Computed values

crystal	symmetry	method	electron effective mass m* [m_0]
ZrSi₅C₆	P3m1	GFN1-xTB (tight binding)	2.33